With r2SCAN meta-GGA, we obtain for the lithium platinum silicide Li5Pt2Si [#115] a real relative permittivity (n² − k²) at 633 nm of -13 and an ε_2 at 633 nm of 12.

Calculations on the Ba-Pd-Zn-Sn compound Ba2PdZn3Sn4 [#115] with r2SCAN meta-GGA yield a real relative permittivity (n² − k²) at 633 nm of 1.5 and an ε_2 at 633 nm of 18.

Calculations on the Hf-Pd-Al compound Hf3Pd12Al [#123] with r2SCAN meta-GGA yield a real relative permittivity (n² − k²) at 633 nm of 21 and an ε_2 at 633 nm of 31.

With r2SCAN meta-GGA, we obtain for the Y-Al-Sn compound Y2AlSn2 [#127] a real relative permittivity (n² − k²) at 633 nm of 5.3 and an ε_2 at 633 nm of 25.